Simulation summary

Formula; Space group; System; Method; E_g of the adopted band structure in HSE06 with spin-orbit interaction [eV]
MgZn2Se3; Cc; -; r2SCAN's bands fitted to HSE06's (with spin-orbit coupling); 2.60
Cu2CdGeSe3S; Cm; -; r2SCAN's bands fitted to HSE06's (with spin-orbit coupling); 1.03
Ce3Pt3Sb4; I-43d; -; r2SCAN's bands fitted to HSE06's (with spin-orbit coupling); 0.54
MgHgSeS; P3m1; -; r2SCAN's bands fitted to HSE06's (with spin-orbit coupling); 1.17
NaBeSb; P63/mmc; temperature: 900, bands: hse06, carriers: electrons, doping: 19; r2SCAN's bands fitted to HSE06's (with spin-orbit coupling); 1.29
IrSbTe; P213; temperature: 600, bands: hse06, carriers: holes, doping: 19; r2SCAN's bands fitted to HSE06's (with spin-orbit coupling); 1.22
Ag3CuIn4Te8; P-4; -; r2SCAN's bands fitted to HSE06's (with spin-orbit coupling); 0.77
MgCd2ZnSe4; I-4; -; r2SCAN's bands fitted to HSE06's (with spin-orbit coupling); 2.11
wurtzite MgSe; P63mc; -; r2SCAN's bands fitted to HSE06's (with spin-orbit coupling); 3.56
Rb2HgSnTe4; I-42m; -; r2SCAN's bands fitted to HSE06's (with spin-orbit coupling); 1.08
CaSnF4; P4/mmm; -; r2SCAN's bands fitted to HSE06's (with spin-orbit coupling); 4.49
SnGe2O6; C2/c; -; r2SCAN's bands fitted to HSE06's (with spin-orbit coupling); 4.29
BiRuTe; P21/c; -; r2SCAN's bands fitted to HSE06's (with spin-orbit coupling); 0.76
CdBeSe2; I-42d; temperature: 600, bands: hse06, carriers: electrons, doping: 19; r2SCAN's bands fitted to HSE06's (with spin-orbit coupling); 2.65
Zn2GeSiAs4; I-4; -; r2SCAN's bands fitted to HSE06's (with spin-orbit coupling); 1.34
Hg4BeIn2Te8; I-4m2; -; r2SCAN's bands fitted to HSE06's (with spin-orbit coupling); 0.90
Mg2InSbN4; Pmn21; -; r2SCAN's bands fitted to HSE06's (with spin-orbit coupling); 2.25
Zn2PbSiAs4; I-4; -; r2SCAN's bands fitted to HSE06's (with spin-orbit coupling); 0.59
ordered Hg0.5Cd0.5Te; P-4m2; -; r2SCAN's bands fitted to HSE06's (with spin-orbit coupling); 0.45
HgCd2S3; Cmc21; temperature: 300, bands: hse06, carriers: holes, doping: 19; r2SCAN's bands fitted to HSE06's (with spin-orbit coupling); 1.60
Zn3In2Te6; R3; -; r2SCAN's bands fitted to HSE06's (with spin-orbit coupling); 1.25
BeZnSi2P4; I-4; -; r2SCAN's bands fitted to HSE06's (with spin-orbit coupling); 1.95
RbCuHfSe3; Cmcm; temperature: 600, bands: hse06, carriers: electrons, doping: 19; r2SCAN's bands fitted to HSE06's (with spin-orbit coupling); 1.12
MgGa2N2; R-3m; -; r2SCAN's bands fitted to HSE06's (with spin-orbit coupling); 2.35
orthorhombic MgGeN2; Pna21; -; r2SCAN's bands fitted to HSE06's (with spin-orbit coupling); 4.15
AgGaTeSe; Cc; -; r2SCAN's bands fitted to HSE06's (with spin-orbit coupling); 1.20
ordered Mg0.25Zn0.75O; Cm; -; r2SCAN's bands fitted to HSE06's (with spin-orbit coupling); 3.07
Ag2InGaTe4; I-4; -; r2SCAN's bands fitted to HSE06's (with spin-orbit coupling); 0.88
CuPt-ordered GaAs0.5P0.5; -; -; r2SCAN's bands fitted to HSE06's (with spin-orbit coupling); 1.86
wurtzite MgTe; P63mc; -; r2SCAN's bands fitted to HSE06's (with spin-orbit coupling); 3.08
Be2PN3; Cmc21; -; r2SCAN's bands fitted to HSE06's (with spin-orbit coupling); 6.33
zinc-blende BeTe; -; temperature: 600, bands: hse06, carriers: electrons, doping: 19; r2SCAN's bands fitted to HSE06's (with spin-orbit coupling); 2.36